non-crystalline Si-Al-B-O-N (cation ratio Si:Al:B = 75:16:9, N/(N+O) = 0.55) / r²SCAN with HSE06's shift (remark: a learned potential made the glass) / computed optical band gap Eg from the Tauc plot: 4.987 eV / refractive index (633 nm): 1.793
non-crystalline AlSiPOx (Al:Si:P = 49:32:19) / r²SCAN with HSE06's shift (remark: a learned potential made the glass) / computed optical band gap Eg from the Tauc plot: 6.756 eV / refractive index (633 nm): 1.537
amorphous Sn70Al30 oxide / r²SCAN with HSE06's shift (remark: a learned potential made the glass) / computed optical band gap Eg from the Tauc plot: 2.816 eV / refractive index (633 nm): 1.968
non-crystalline BZnSiOx (B:Zn:Si = 41:30:29) / r²SCAN with HSE06's shift (remark: a learned potential made the glass) / computed optical band gap Eg from the Tauc plot: 4.912 eV / refractive index (633 nm): 1.593
non-crystalline HfBaOx (Hf:Ba = 81:19) / r²SCAN with HSE06's shift (remark: a learned potential made the glass) / computed optical band gap Eg from the Tauc plot: 5.535 eV / refractive index (633 nm): 2.010
non-crystalline TaLaHfOx (Ta:La:Hf = 63:21:16) / r²SCAN with HSE06's shift (remark: a learned potential made the glass) / computed optical band gap Eg from the Tauc plot: 4.900 eV / refractive index (633 nm): 2.078
non-crystalline Ge–Te–Se (26 at.% Ge, 31 at.% Te and 43 at.% Se) / r²SCAN with HSE06's shift (remark: a learned potential made the glass; this method failed a lab check: Tauc gap, between like materials) / computed optical band gap Eg from the Tauc plot: 1.152 eV
amorphous Ge32Te47Se21 / r²SCAN with HSE06's shift (remark: a learned potential made the glass; this method failed a lab check: Tauc gap, between like materials) / computed optical band gap Eg from the Tauc plot: 0.602 eV
amorphous Hf40Sc34Zr26 oxynitride with 29% N / r²SCAN with HSE06's shift (remark: a learned potential made the glass) / computed optical band gap Eg from the Tauc plot: 3.564 eV / refractive index (633 nm): 2.353
non-crystalline SiPAlOx (Si:P:Al = 79:15:6) / r²SCAN with HSE06's shift (remark: a learned potential made the glass) / computed optical band gap Eg from the Tauc plot: 7.860 eV / refractive index (633 nm): 1.462
non-crystalline (Zr0.65Hf0.35)O2 / r²SCAN with HSE06's shift (remark: a learned potential made the glass) / computed optical band gap Eg from the Tauc plot: 5.103 eV / refractive index (633 nm): 2.165
non-crystalline HfTaYOx (Hf:Ta:Y = 67:26:7) / r²SCAN with HSE06's shift (remark: a learned potential made the glass) / computed optical band gap Eg from the Tauc plot: 5.011 eV / refractive index (633 nm): 2.099
amorphous Zr56Y31Ta13 oxide / r²SCAN with HSE06's shift (remark: a learned potential made the glass) / computed optical band gap Eg from the Tauc plot: 5.006 eV / refractive index (633 nm): 2.129
non-crystalline SiMgCaOx (Si:Mg:Ca = 75:19:6) / r²SCAN with HSE06's shift (remark: a learned potential made the glass) / computed optical band gap Eg from the Tauc plot: 6.602 eV / refractive index (633 nm): 1.525
amorphous Al56Ti38Si6 oxide / r²SCAN with HSE06's shift (remark: a learned potential made the glass) / computed optical band gap Eg from the Tauc plot: 4.237 eV / refractive index (633 nm): 1.976
non-crystalline Hf-Si-Sr-O-N (cation ratio Hf:Si:Sr = 63:31:6, N/(N+O) = 0.33) / r²SCAN with HSE06's shift (remark: a learned potential made the glass) / computed optical band gap Eg from the Tauc plot: 4.134 eV / refractive index (633 nm): 2.106